DFT results

1. amorphous HfO₂ with 6.7 OH/nm², reaction O-H* + MoO2Cl2 → O-MoO2Cl* + HCl (first ligand exchange), in-plane supercell area 1.19 nm²: rev-vdW-DF2//r2SCAN+rVV10 (remark: not checked against measurements; one patch of a glass that a learned potential made) adsorption energy before reaction (negative if bound) -1.51 eV, ΔE_rxn from the separated reactants to the separated products, at the most favourable site found -0.93 eV